Compound & Case & Theory & Average DOS within approximately ±0.2 eV of the Fermi level [states/eV per atom] \\
\hline
orthorhombic molybdenum digermanide(0 1 0) surface & slab thickness = 7.0 Å & DFT (PBEsol) & 0.471 \\